Simulation summary

compound	system	functional	remark	initial-state O 1s binding energy relative to the average for oxygen in the defect-free film [eV]	initial-state O 1s core-level shift (CLS) from the same atom's binding energy in the pristine structure [eV]
amorphous InGaZnO4 (cooled at 3 K/ps)	O atom (bonded to 2 In and 1 Ga; 3.07 Å from the defect) at interstitial H (charge -1; as H on metal; nearest metals Ga at 1.7 Å, Zn at 1.9 Å, Ga at 2.4 Å, Ga at 2.6 Å and Ga at 3.2 Å)	r2SCAN	not checked against measurements; a learned potential made the glass; usually not the lowest form at this charge; without the cell's charged background, about 0.2 eV higher per unit of positive charge; with the core hole its sign may differ	-0.26	-0.08